Nb3MoW (Cmcm) was studied in LDA (remark: doubtful: it includes the strain energy of another functional's geometry), where its Nb₃Mo₂–Nb₃W₂ mixing energy (I4/mmm endmembers as reference) equals 0.865 meV per atom.